DFT results

amorphous SiOₓ with x = 1.75 (modelled as Si40O70), reaction Si-O + H2 → Si-H + H-O of one molecule with one Si-O bond, lowest found in a search over such bonds | r2SCAN on r2SCAN+rVV10 geometries (remark: barely checked against measurements; the glass is a bond-switching model; probably about 0.2 eV too low, to judge by coupled cluster on molecules) | energy of the transition state with respect to the separated reactants (free molecule and glass) 1.91 eV
gaseous BBr2NH2 | ωB97X-D3(BJ) | total dipole moment 2.85 D
near-interface Si dangling bond backed by three C, SiO₂ on 4H-SiC(1-100), 0.2 Å into the 4H-SiC from interface 1, total charge 0, reaction: Si• + H2O → Si-OH + H | LC-ωPBE (remark: one path at one site in one model; not checked against measurements) | EIS relative to neutral DB + H₂O(g) -0.17 eV | energy of the transition state with respect to the neutral dangling bond plus free H₂O 1.28 eV
amorphous In-Ga-Zn oxide (In:Ga:Zn = 3:2:1), O atom (bonded to 2 In and 1 Ga at 1.83 to 2.22 Å), defect-free, quenched sample 6 | HSE06 on r2SCAN geometries (remark: such values missed their lab check; a learned potential made the glass) | ¹⁷O quadrupolar coupling constant C_Q 5.29 MHz
SnS-type Ge₂SSe monolayer, GeS side up and GeSe side down, structural relaxation initialized in a polar state | r²SCAN (remark: not checked against measurements) | E_VBM − E_vac (top side) -5.301 eV | energy of the conduction band bottom with the top-side vacuum level set to zero -3.348 eV
the reaction CH3CH* → CH3C* + H* on Ir(100) | r2SCAN+rVV10//rev-vdW-DF2 (remark: the same calculation in rev-vdW-DF2 missed its lab check) | barrier height from the adsorbed reactant to the transition state 0.14 eV
zinc-blende InP, Si_In-V_P complex, charge 0, Cs symmetry, local vibrational mode: the 3rd highest of 6 | RPBE at r2SCAN's lattice (remark: may lie within the host's longitudinal optical band) | harmonic mode frequency ω (64-site supercell, Brillouin zone sampled at one point) 347 cm^-1
adsorbed CH₄ on clean GaSb(110), not dissociated, surface concentration 0.63E14 cm-2 | RPBE-D3//r2SCAN+rVV10 (remark: the same calculation in r2SCAN+rVV10 missed its lab check) | adsorption energy, defined as E(adsorbate/surface) − E(surface) − E(free adsorbate) -0.15 eV
reaction Ti(CH3)2Cp2* → Ti(cyclo[CCHCHCHCH])(CH3)2(Cp)* + H* on Si-terminated C54-TiSi2(111) precovered with 13.2 H per nm², A = 1.82 nm² | harmonic transition-state theory on rev-vdW-DF2 (remark: this method missed its lab check on clean surfaces' barriers; the surface itself rearranges; the layer rearranges into a lower form than its reference; the layer has a lower arrangement that the search missed; counts from the reactant's rearranged layer; the top may be too high, as its layer is in a higher form than the reactant's; the search may have missed a lower arrangement of the layer; may include a further rebuilding of the surface; may be too fast, as any rise to the separated fragments isn't counted) | log10 k_fwd (s⁻¹) at 200 °C -3.8 | log10 k_fwd (s⁻¹) at 300 °C -1.1 | log10 k_fwd (s⁻¹) at 400 °C 0.9
interstitial H near the Al₂O₃/Al₀.₂₅Ga₀.₇₅N(0001) interface, Al₀.₂₅Ga₀.₇₅N(000-1) N-face/amorphous Al₂O₃, interface 2, 4.6 Å into the Al₂O₃, bonds to 1 O (q = +1), to 2 Al (q = -1), EF at EV of Al₀.₂₅Ga₀.₇₅N, chemical potential from H₂ molecules | HISS (remark: one site in one model; not checked against measurements) | formation energy of the defect with charge q = 0 2.50 eV | formation energy of the defect with charge q = -1 4.36 eV
mixed H/Cl-terminated Ge(110), made from the one-H-per-top-Ge-atom surface by replacing 8.8 H per nm² with Cl, removal of one surface atom as GeCl2(g), cell area 1.36 nm² | rev-vdW-DF2//r2SCAN+rVV10 (remark: not checked against measurements; an upper bound) | E_rem, lowest value among the sites found, any ligands sourced from the surface 1.06 eV
amorphous indium zinc oxide with an atomic In:Zn ratio of 2:1, In atom (bonded to 5 O; 3.37 Å from the defect) at an O vacancy holding one H (charge -1; as H on metal; the missing O was bonded to 3 In; nearest metals In at 1.7 Å, In at 1.9 Å, In at 2.2 Å, In at 3.3 Å and In at 3.7 Å) | HSE06 on r2SCAN geometries (remark: such values missed their lab check, which had only other elements; a learned potential made the glass; it may ionize in a larger cell; metals trap two of the electrons, and in HSE06 such forms are almost never as stable as charge +1; the sign means little, as η is near 1) | indium-115 quadrupolar coupling C_Q -229 MHz
tetragonal Al3 Nb1 [I4/mmm], cobalt diffusing by the vacancy mechanism, Al-site substitutional–vacancy pair, vacancy also on the Al site | PBEsol on r2SCAN geometries (remark: the same calculation in r2SCAN missed its lab check) | extrinsic diffusion activation energy (fixed vacancy concentration) 1.43 eV
clean InAs(001) β2(2×4), reaction H2O(g) → OH* + H* (dissociative adsorption) at the two atoms of one dimer (bare As and bare As), for a top dimer in a 2.96 nm² periodic cell | HSE06-D3(BJ)//r2SCAN+rVV10 (remark: r2SCAN+rVV10 missed its lab check on barriers; a higher saddle may lie on the way; the adsorbed state is at another site) | activation barrier from the adsorbed state 2.85 eV
a-Ta₂O₅, reaction Ta-O + HBr → Ta-Br + H-O of one molecule with one Ta-O bond, for cleavage of one 1.9 Å bond chosen for its low transition- and final-state energies, with attack on Ta bound to 5 O and the leaving O bridging 2 Ta at 147° | rev-vdW-DF2 on r2SCAN+rVV10 geometries (remark: not checked against measurements; a learned potential made the glass; the search is unsure in glasses with a metal) | initial-state energy (molecule next to the bond) referenced to the free gas and the bare glass 0.51 eV
adsorbate-free wurtzite-structure ZnO(10-10), ordered monolayer of the sulfonic acid C10H5F17O3S (R-SO3H → RSO3* + H*, R = 1H,1H,2H,2H-perfluorodecyl, H* on a surface anion), 1.99 molecules/nm², 1 per cell | r2SCAN+rVV10 on rev-vdW-DF2 geometries (remark: not checked against measurements) | energy of reaction per attached molecule starting from the unfunctionalised substrate and the gas (negative if downhill) -3.78 eV